With r²SCAN, we obtain for an O atom (bonded to 1 Ga and 3 Zn; 3.16 Å from the defect) at an O vacancy with one H 2.4 Å away (charge -1; as H on metal; the missing O was bonded to 1 Ga and 2 Zn; the metals nearest to the vacant site are Zn at 1.5 Å, Ga at 1.6 Å, Zn at 1.6 Å, Zn at 3.5 Å and Ga at 3.6 Å) in low-density a-InGaZnO4 (ρ = 5.24 g/cm³) (remark: not checked against measurements; a learned potential made the glass; metals trap two of the electrons, and in HSE06 such forms are almost never as stable as charge +1; without the cell's charged background, about 0.2 eV higher per unit of positive charge; with the core hole its sign may differ) a ΔEB(O 1s, initial state) with respect to the pristine-film O average of 0.20 eV and an initial-state O 1s core-level binding energy shift relative to the same atom in the defect-free structure of -0.08 eV.
Calculations on a surface O atom (bonded to Ti; accepting an H bond from N, accepting an H bond from O; 0.2 Å below the adsorbate-free surface's top heavy atom) beside the adsorbed product of the step (O)2Ti(NMe2)2* + H2O → (O)2Ti(NMe2)(OH)* + HNMe2 (earlier: Ti(NMe2)4 binds at O-H and loses NMe2 as HNMe2, then the grafted group loses NMe2 as HNMe2 to another O-H) on OH-terminated anatase TiO2(001) (4.7 terminal OH nm⁻²) (surface concentration Γ = 0.78 nm⁻²) with HSE06 ΔSCF on r²SCAN+rVV10 geometries (remark: its lab check passed, but had no case like this; the real surface's full reconstruction is left out; one NMe2 had taken a further hydrogen beforehand, which the equation doesn't show; the product may have lower forms) yield a BE(O 1s) relative to E_vac of the surface prior to adsorption (single-line experimental calibration) of 535.08 eV and an O 1s CLS relative to the substrate component of -0.67 eV.